mBEEF gives hexagonal Ba₅Mg (P-62m) a formation energy from the elements of 0.09 eV/atom.